Calculated properties

Crystal, Symmetry, Method, Result
Ca2 Rh2 Sn3 Zn1, "Cm, no. 8", r2SCAN meta-GGA, unscreened plasma energy of free electrons 4.14 eV; least unscreened plasma energy over polarisations 3.47 eV; lowest plasmon 13.08 eV; plasmonic quality −ε1/ε2 at 633 nm 0.10; sunlight absorbed by an opaque piece 43 %; daylight through a 10 nm film 35 %
Mg1 Pt6 Zr1, "P4/mmm, no. 123", r2SCAN meta-GGA, unscreened plasma energy of free electrons 4.54 eV; least unscreened plasma energy over polarisations 4.03 eV; lowest plasmon 21.24 eV; sunlight absorbed by an opaque piece 41 %; daylight through a 10 nm film 14 %; width of hyperbolic range 0.00 eV